Crystal; System; Method; Remark; Reactive adsorption energy E_ads vs. gas-phase adsorbate (more negative = stronger binding) [eV]
GaMe adsorbed on α-cristobalite SiO2(101) with 4.9 single silanols per nm²; coverage 0.61 per nm², reacted: split into GaOH (with OH from the surface, unbound) and CH3 (on Si), 1 Ga-C bond opened; RPBE-D3//r2SCAN+rVV10; "the same calculation in r2SCAN+rVV10 missed its lab check; other products may be lower"; -1.10